First-principles data

formula	symmetry	system	functional	theoretical ε(lowest unoccupied) − ε(highest occupied) [eV]
Ga$_3$B$_2$As$_5$	No. 44	neutral As vacancy (next to 1 B), 50-atom simulation cell	r2SCAN+rVV10	0.051